At the HSE06+SOC level, electrons in Al3AsTe3 in Cm shows a 300 K Seebeck coefficient when doped to 1e+18 carriers per cubic centimeter of -467 uV/K, a 300 K Seebeck coefficient when doped to 1e+19 carriers per cubic centimeter of -273 uV/K, a 300 K Seebeck coefficient when doped to 1e+20 carriers per cubic centimeter of -112 uV/K and a 300 K Seebeck coefficient when doped to 1e+21 carriers per cubic centimeter of -36 uV/K.

According to HSE06+SOC, conduction-band electrons in As4CsF13 in I-4, No. 82 has a 300 K Seebeck coefficient when doped to 1e+18 carriers per cubic centimeter of -649 uV/K, a 300 K Seebeck coefficient when doped to 1e+19 carriers per cubic centimeter of -450 uV/K, a 300 K Seebeck coefficient when doped to 1e+20 carriers per cubic centimeter of -254 uV/K and a 300 K Seebeck coefficient when doped to 1e+21 carriers per cubic centimeter of -76 uV/K.

At the r²SCAN+SOC level, conduction-band electrons in Bi6GeSe10 in R-3m, No. 166 (remark: The undoped crystal's own electrons and holes change the coefficient by 10 μV/K or more up to 10¹⁸ per cm³ at 300 K, up to 10¹⁹ at 600 K and up to 10¹⁹ at 900 K, and the second set's often at heavier doping and lower temperature too. Those values hang on the gap, and on giving electrons and holes the same relaxation time. r2SCAN usually makes a gap too narrow. HSE06 gives these bands a gap of 0.18 eV) shows a 300 K Seebeck coefficient when doped to 1e+18 carriers per cubic centimeter of -202 uV/K, a 300 K Seebeck coefficient when doped to 1e+19 carriers per cubic centimeter of -100 uV/K and a 300 K Seebeck coefficient when doped to 1e+20 carriers per cubic centimeter of -43 uV/K.

According to HSE06+SOC, hole carriers in Mg4O5Zn in C2/m, No. 12 has a 300 K Seebeck coefficient when doped to 1e+18 carriers per cubic centimeter of 673 uV/K, a 300 K Seebeck coefficient when doped to 1e+19 carriers per cubic centimeter of 476 uV/K, a 300 K Seebeck coefficient when doped to 1e+20 carriers per cubic centimeter of 291 uV/K and a 300 K Seebeck coefficient when doped to 1e+21 carriers per cubic centimeter of 142 uV/K.

According to r²SCAN+SOC, electrons in CuNbO3 in P21/c (remark: The undoped crystal's own electrons and holes change the coefficient by 10 μV/K or more up to 10¹⁸ per cm³ at 600 K and up to 10¹⁹ at 900 K, and the second set's often at heavier doping and lower temperature too. Those values hang on the gap, and on giving electrons and holes the same relaxation time. r2SCAN usually makes a gap too narrow. HSE06 gives these bands a gap of 1.80 eV) has a 300 K Seebeck coefficient when doped to 1e+18 carriers per cubic centimeter of -552 uV/K, a 300 K Seebeck coefficient when doped to 1e+19 carriers per cubic centimeter of -356 uV/K, a 300 K Seebeck coefficient when doped to 1e+20 carriers per cubic centimeter of -176 uV/K and a 300 K Seebeck coefficient when doped to 1e+21 carriers per cubic centimeter of -82 uV/K.

At the r²SCAN+SOC level, conduction-band electrons in AuHfIn in F-43m, No. 216 (remark: The undoped crystal's own electrons and holes change the coefficient by 10 μV/K or more up to 10¹⁹ per cm³ at 600 K and up to 10²⁰ at 900 K, and the second set's often at heavier doping and lower temperature too. Those values hang on the gap, and on giving electrons and holes the same relaxation time. HSE06 gives these bands a gap of 0.51 eV) shows a 300 K Seebeck coefficient when doped to 1e+18 carriers per cubic centimeter of -505 uV/K, a 300 K Seebeck coefficient when doped to 1e+19 carriers per cubic centimeter of -309 uV/K, a 300 K Seebeck coefficient when doped to 1e+20 carriers per cubic centimeter of -132 uV/K and a 300 K Seebeck coefficient when doped to 1e+21 carriers per cubic centimeter of -36 uV/K.

At the HSE06+SOC level, conduction-band electrons in B2BaHfO6 in R-3c, No. 167 shows a 300 K Seebeck coefficient when doped to 1e+18 carriers per cubic centimeter of -524 uV/K, a 300 K Seebeck coefficient when doped to 1e+19 carriers per cubic centimeter of -327 uV/K, a 300 K Seebeck coefficient when doped to 1e+20 carriers per cubic centimeter of -142 uV/K and a 300 K Seebeck coefficient when doped to 1e+21 carriers per cubic centimeter of -37 uV/K.

According to HSE06+SOC, hole carriers in In2S3TeZn in P1, No. 1 has a 300 K Seebeck coefficient when doped to 1e+18 carriers per cubic centimeter of 461 uV/K, a 300 K Seebeck coefficient when doped to 1e+19 carriers per cubic centimeter of 270 uV/K, a 300 K Seebeck coefficient when doped to 1e+20 carriers per cubic centimeter of 122 uV/K and a 300 K Seebeck coefficient when doped to 1e+21 carriers per cubic centimeter of 54 uV/K.